Computed values

* ordered AlSb0.75As0.25 (P-43m, no. 215), Cl in an interstitial position (Cl_i), alloy with an ordered atomic arrangement: r2SCAN+rVV10 with HSE06 band edges (remark: a lower state may be missing) q_max (stable charge states) 1 e, lowest stable net charge -1 e
* bond-breaking step N2O* → NO* + nitrogen adatom on molybdenum (110) with a preadsorbed N(CH3)2 density of 4.5 nm⁻², simulation cell of 1.12 nm² in the surface plane: r2SCAN+rVV10//rev-vdW-DF2 (remark: not checked against measurements; an adsorbed state may be short-lived; it may split as it lands; the layer rearranges into a higher form than its reference, and a lower one may exist) reaction energy for separately adsorbed reactants and products -2.50 eV
* adsorbed HCOOH on Rh(100): optB88-vdW//rev-vdW-DF2 (remark: the same calculation in rev-vdW-DF2 missed its lab check) adsorption energy ΔE_ads (exothermic negative) -0.82 eV, formation energy E_f with respect to gaseous H2O, CH4 and H2 1.08 eV
* a Si vacancy near the interface of SiO2 on Si(111), 8.0 Å into the Si from interface 1, at a site bonded to 4 Si: HSE06 hybrid DFT (remark: one site in one model; one charge is only metastable; this method missed its lab check) defect level (+2/+1) above E_V of silicon -0.16 eV, trap level depth E_c − E_t for the +2/+1 transition, relative to E_c of silicon 1.29 eV, E_t − E_v (+2/+1), a-SiO2 3.34 eV, thermodynamic transition level (+2/+1), energy below the conduction band minimum of amorphous SiO2 4.14 eV, defect level (+1/0) above E_V of silicon -0.01 eV, trap level depth E_c − E_t for the +1/0 transition, relative to E_c of silicon 1.13 eV
* amorphous indium gallium zinc oxide with an atomic ratio of In:Ga:Zn = 2:3:1, Zn atom (bonded to 4 O; 2.16 Å from the defect) at an O vacancy (charge +2; the missing O was bonded to 2 Ga and 1 Zn; nearest metals Zn at 2.2 Å, In at 2.5 Å, Ga at 2.7 Å, Ga at 3.0 Å and Zn at 3.2 Å): r2SCAN meta-GGA (remark: such values missed their lab check; a learned potential made the glass) ⁶⁷Zn C_Q 25.7 MHz, quadrupolar asymmetry parameter η_Q 0.26
* V2AlC (P6_3/mmc, no. 194), Re diffusing interstitially: r2SCAN meta-GGA local magnetic moment on Re in the most stable configuration 0 μ_B, relaxation volume Ω_rel of the lowest-energy state 17.8 Å3, nearest rhenium-aluminum separation in the lowest-energy state 2.29 angstrom, nearest rhenium-vanadium separation in the lowest-energy state 2.49 angstrom
* CaF2 (Fm-3m, no. 225), Br at the F position (Br_F): G₀W₀@r2SCAN + r2SCAN relaxation energies (remark: an unsure finite-size correction; a charge may not be stable; the host's gap may be too narrow; not converged with the cell's size; not checked against measurements) double donor level (+2/+1) above E_v 3.29 eV
* hexagonal MoSi2(10-11) surface reaction Si3H8(ad) + Br(ad) → SiH3SiH2SiH2(ad) + HBr(ad) (Si termination): rev-vdW-DF2 Si-H bond length in the transition state (breaking bond) 1.84 angstrom, H···Br distance in the TS geometry (bond making) 1.83 angstrom, TS imaginary mode frequency with a frozen slab (absolute value) 823 cm^-1, q_Bader(ads) at the TS -0.27 e, zero-point energy contribution to the forward activation barrier -0.10 eV
* a-Ga-Zn-O (cation ratio Ga:Zn = 1:1), 13 non-hydroxyl O atoms (those within 4 Å of the defect) at interstitial H (charge +1; as a hydroxyl; nearest metals Zn at 2.4 Å, Zn at 2.5 Å, Zn at 2.5 Å, Ga at 3.0 Å and Zn at 3.0 Å): r2SCAN meta-GGA (remark: not checked against measurements; a learned potential made the glass; without the cell's charged background, about 0.2 eV higher per unit of positive charge) mean initial-state chemical shift in O 1s binding energy with respect to the same sites in the defect-free host 0.15 eV
* reaction RuCl2(CO)3* → RuCl(CO)3* + Cl* on Ru/Si-terminated CsCl-type RuSi(110) precovered with 5.1 Cl per nm², simulation cell of 0.97 nm² in the surface plane: optB88-vdW//rev-vdW-DF2 (remark: the same calculation in rev-vdW-DF2 missed its lab check on clean surfaces' barriers; the surface itself rearranges; the layer rearranges into a higher form than its reference, and a lower one may exist) E_TS relative to the gas-phase reactant -1.95 eV, change in apparent activation energy relative to the clean surface, both measured from the gas phase 0.87 eV
* diamond cubic Si (Fd-3m), S on Si's site next to Sn on Si's site, in its lowest form at each charge: r2SCAN meta-GGA lowest of the three principal elastic dipole components, charge +2, Fermi level pinned to the VBM (positive = lattice dilation) 6.7 eV, intermediate principal value of the elastic dipole tensor (positive = expansive) for charge state +2, Fermi level at the VBM 7.3 eV, elastic dipole tensor, max. principal value (q = +2, E_F at VBM, > 0 for expansion) 7.3 eV
* SrO-terminated tetragonal SrTiO3(001), hydroxylated and reconstructed, with bridging OH (two Sr each) and lattice OH, and Br in place of 0.8 OH per nm², lateral cell area of 1.21 nm²: HSE06//r2SCAN+rVV10 E_vac(modified) − E_vac(unmodified), each relative to the potential deep in the slab 0.85 eV